| compound | system | functional | remark | density of electronic states g(E) within roughly 0.2 eV on either side of the Fermi level [states/eV per atom] | mean Fermi speed [10⁵ m/s] |
|---|---|---|---|---|---|
| γ-zirconium monohydride | ε_biax = +0.8% in the (001) plane | r2SCAN | doubtful | 0.438 | 3.466 |